formula	symmetry	case	method	remark	relaxation volume of the defect with charge 0 [Å^3]
rutile SnO2	P42/mnm	vanadium at the Sn position, most stable geometry for each charge state	HSE06	not checked against measurements	-7.4